Calculated properties

r2SCAN run on MgZnZrO4 [Imma] finished: square root of the a-axis mean-square displacement of Zr at 298 K = 0.079 Å, Zr rms displacement from equilibrium along b, ⟨u_b²⟩^(1/2), at 298 K = 0.057 Å, r.m.s. amplitude of thermal vibration of Zr along the c-axis at T = 298 K = 0.066 Å, square root of the a-axis mean-square displacement of O at 298 K = 0.073 Å, O rms displacement from equilibrium along b, ⟨u_b²⟩^(1/2), at 298 K = 0.072 Å, r.m.s. amplitude of thermal vibration of O along the c-axis at T = 298 K = 0.073 Å
r2SCAN run on K2Mn3S4 [P2/c] finished: square root of the a-axis mean-square displacement of K at 298 K = 0.164 Å, K rms displacement from equilibrium along b, ⟨u_b²⟩^(1/2), at 298 K = 0.177 Å, r.m.s. amplitude of thermal vibration of K along the c-axis at T = 298 K = 0.164 Å, square root of the a-axis mean-square displacement of Mn at 298 K = 0.120 Å, Mn rms displacement from equilibrium along b, ⟨u_b²⟩^(1/2), at 298 K = 0.113 Å, r.m.s. amplitude of thermal vibration of Mn along the c-axis at T = 298 K = 0.114 Å
r2SCAN+U run on Y3VO6 [Cmc21] finished: square root of the a-axis mean-square displacement of O at 298 K = 0.083 Å, O rms displacement from equilibrium along b, ⟨u_b²⟩^(1/2), at 298 K = 0.079 Å, r.m.s. amplitude of thermal vibration of O along the c-axis at T = 298 K = 0.078 Å
r2SCAN run on HfTi2N [Cmmm] finished: square root of the a-axis mean-square displacement of N at 298 K = 0.065 Å, N rms displacement from equilibrium along b, ⟨u_b²⟩^(1/2), at 298 K = 0.066 Å, r.m.s. amplitude of thermal vibration of N along the c-axis at T = 298 K = 0.064 Å
r2SCAN run on Zn2SnSiAs4 [I-4] finished: r.m.s. amplitude of thermal vibration of As along the c-axis at T = 298 K = 0.089 Å, As RMS displacement ⊥ c at 298 K = 0.089 Å
r2SCAN+U run on MgZnMn2O6 [R3] finished: r.m.s. amplitude of thermal vibration of O along the c-axis at T = 298 K = 0.072 Å, O RMS displacement ⊥ c at 298 K = 0.067 Å
r2SCAN+U run on La4NiCo3O12 [P-1] finished: square root of the a-axis mean-square displacement of Co at 298 K = 0.057 Å, Co rms displacement from equilibrium along b, ⟨u_b²⟩^(1/2), at 298 K = 0.056 Å, r.m.s. amplitude of thermal vibration of Co along the c-axis at T = 298 K = 0.057 Å, square root of the a-axis mean-square displacement of O at 298 K = 0.087 Å, O rms displacement from equilibrium along b, ⟨u_b²⟩^(1/2), at 298 K = 0.081 Å, r.m.s. amplitude of thermal vibration of O along the c-axis at T = 298 K = 0.083 Å
r2SCAN+rVV10 run on CsSeCN [Pnma] finished: square root of the a-axis mean-square displacement of N at 298 K = 0.195 Å, N rms displacement from equilibrium along b, ⟨u_b²⟩^(1/2), at 298 K = 0.209 Å, r.m.s. amplitude of thermal vibration of N along the c-axis at T = 298 K = 0.193 Å, square root of the a-axis mean-square displacement of Se at 298 K = 0.188 Å, Se rms displacement from equilibrium along b, ⟨u_b²⟩^(1/2), at 298 K = 0.191 Å, r.m.s. amplitude of thermal vibration of Se along the c-axis at T = 298 K = 0.191 Å
r2SCAN run on α-LaB3O6 finished: square root of the a-axis mean-square displacement of La at 298 K = 0.069 Å, La rms displacement from equilibrium along b, ⟨u_b²⟩^(1/2), at 298 K = 0.068 Å, r.m.s. amplitude of thermal vibration of La along the c-axis at T = 298 K = 0.074 Å, square root of the a-axis mean-square displacement of B at 298 K = 0.074 Å, B rms displacement from equilibrium along b, ⟨u_b²⟩^(1/2), at 298 K = 0.069 Å, r.m.s. amplitude of thermal vibration of B along the c-axis at T = 298 K = 0.082 Å
r2SCAN+U run on SrFe3(PO4)3 [Imma] finished: square root of the a-axis mean-square displacement of P at 298 K = 0.067 Å, P rms displacement from equilibrium along b, ⟨u_b²⟩^(1/2), at 298 K = 0.064 Å, r.m.s. amplitude of thermal vibration of P along the c-axis at T = 298 K = 0.063 Å, square root of the a-axis mean-square displacement of O at 298 K = 0.087 Å, O rms displacement from equilibrium along b, ⟨u_b²⟩^(1/2), at 298 K = 0.083 Å, r.m.s. amplitude of thermal vibration of O along the c-axis at T = 298 K = 0.083 Å
r2SCAN+rVV10 run on AgInTeSe [I212121] finished: square root of the a-axis mean-square displacement of Te at 298 K = 0.135 Å, Te rms displacement from equilibrium along b, ⟨u_b²⟩^(1/2), at 298 K = 0.152 Å, r.m.s. amplitude of thermal vibration of Te along the c-axis at T = 298 K = 0.149 Å, square root of the a-axis mean-square displacement of Se at 298 K = 0.143 Å, Se rms displacement from equilibrium along b, ⟨u_b²⟩^(1/2), at 298 K = 0.139 Å, r.m.s. amplitude of thermal vibration of Se along the c-axis at T = 298 K = 0.157 Å
r2SCAN+U run on La3FeO6 [Cmc21] finished: square root of the a-axis mean-square displacement of La at 298 K = 0.073 Å, La rms displacement from equilibrium along b, ⟨u_b²⟩^(1/2), at 298 K = 0.075 Å, r.m.s. amplitude of thermal vibration of La along the c-axis at T = 298 K = 0.071 Å, square root of the a-axis mean-square displacement of Fe at 298 K = 0.082 Å, Fe rms displacement from equilibrium along b, ⟨u_b²⟩^(1/2), at 298 K = 0.075 Å, r.m.s. amplitude of thermal vibration of Fe along the c-axis at T = 298 K = 0.064 Å
r2SCAN run on AgCu2TaS4 [P-42m] finished: r.m.s. amplitude of thermal vibration of Ag along the c-axis at T = 298 K = 0.100 Å, Ag RMS displacement ⊥ c at 298 K = 0.182 Å, r.m.s. amplitude of thermal vibration of Cu along the c-axis at T = 298 K = 0.146 Å, Cu RMS displacement ⊥ c at 298 K = 0.117 Å, r.m.s. amplitude of thermal vibration of Ta along the c-axis at T = 298 K = 0.091 Å, Ta RMS displacement ⊥ c at 298 K = 0.083 Å
r2SCAN+rVV10 run on ordered CaSe0.75S0.25 [P2/c] finished: square root of the a-axis mean-square displacement of S at 298 K = 0.090 Å, S rms displacement from equilibrium along b, ⟨u_b²⟩^(1/2), at 298 K = 0.090 Å, r.m.s. amplitude of thermal vibration of S along the c-axis at T = 298 K = 0.090 Å
r2SCAN run on KNaS2O7 [P-1] finished: square root of the a-axis mean-square displacement of K at 298 K = 0.192 Å, K rms displacement from equilibrium along b, ⟨u_b²⟩^(1/2), at 298 K = 0.148 Å, r.m.s. amplitude of thermal vibration of K along the c-axis at T = 298 K = 0.150 Å, square root of the a-axis mean-square displacement of Na at 298 K = 0.124 Å, Na rms displacement from equilibrium along b, ⟨u_b²⟩^(1/2), at 298 K = 0.208 Å, r.m.s. amplitude of thermal vibration of Na along the c-axis at T = 298 K = 0.147 Å
r2SCAN run on Li3BP2O8 [P-1] finished: square root of the a-axis mean-square displacement of Li at 298 K = 0.117 Å, Li rms displacement from equilibrium along b, ⟨u_b²⟩^(1/2), at 298 K = 0.125 Å, r.m.s. amplitude of thermal vibration of Li along the c-axis at T = 298 K = 0.137 Å, square root of the a-axis mean-square displacement of B at 298 K = 0.081 Å, B rms displacement from equilibrium along b, ⟨u_b²⟩^(1/2), at 298 K = 0.079 Å, r.m.s. amplitude of thermal vibration of B along the c-axis at T = 298 K = 0.077 Å